Calculated properties

Formula	Space group	Theory	Direct optical absorption onset E_onset at 1 μm⁻¹ [eV]	Calculated absorption onset energy minus bandgap [eV]	Direct optical absorption onset E_onset at 10 μm⁻¹ [eV]	α at 589 nm (direct transitions only) [per μm]	Maximum theoretical PV efficiency for a 0.5-micrometer-thick absorber (direct absorption only) [%]
SiO2 (silicon(IV) oxide)	Cmce	r2SCAN shifted to the HSE06 gap	9.00	1.82	9.52	0.00	0.0
Li3CrH7	Cm	r2SCAN shifted to the HSE06 gap	4.10	0.11	4.35	0.00	0.0
Yb(OH)2Cl	Pnma	r2SCAN+rVV10 shifted to the HSE06 gap	4.03	0.02	4.24	0.00	0.0
Ba2IF3	P-3m1	r2SCAN shifted to the HSE06 gap	5.91	0.01	6.37	0.00	0.0